Calculated properties

r²SCAN gives Fr₂H₃Rb [I4/mmm] (biaxial ε∥ = -2%, (100) plane) an energy relative to the unstrained cell of 1.822 meV/atom and a mean in-plane stress, positive in tension of -0.464 GPa.
PBEsol predicts that SrNbNO2 [I4cm] (+0.5% uniaxial strain along [110]) has an energy relative to the unstrained cell of 0.257 meV/atom and a uniaxial stress, positive in tension of 1.258 GPa.
LDA gives F₂HNa₃ [Immm] (+0.8% axial strain in the [001] direction) an energy relative to the unstrained cell of 0.094 meV/atom and a uniaxial stress, positive in tension of 0.568 GPa.
PET-OMat-S (machine-learned potential) gives Fe₂MnNZn [P4/mmm] (ε_biax = +2% in the (110) plane, all other strains zero) an energy relative to the unstrained cell of 5.859 meV/atom and a mean in-plane stress, positive in tension of 4.148 GPa.
PET-OMat-S (machine-learned potential) predicts that rock-salt AlN (biaxial ε∥ = +1.2%, (001) plane) has an energy relative to the unstrained cell of 3.013 meV/atom and a mean in-plane stress, positive in tension of 4.678 GPa.
PET-OMat-S (machine-learned potential) predicts that Mg₂SSe₄Zn₃ [R3m] (ε_biax = +1.6% in the (10-10) plane, all other strains zero) has an energy relative to the unstrained cell of 4.659 meV/atom and a mean in-plane stress, positive in tension of 1.857 GPa.
PBEsol gives AgAlS₂ [P3m1] (ε_biax = +3% in the (0001) plane, all other strains zero) an energy relative to the unstrained cell of 17.18 meV/atom and a mean in-plane stress, positive in tension of 4.902 GPa.
LDA predicts that CrMo₂S₂Se₄ [P3m1] (biaxial ε∥ = -3%, (0001) plane) (remark: not the ground state; doubtful) has an energy relative to the unstrained cell of 26.93 meV/atom and a mean in-plane stress, positive in tension of -8.172 GPa.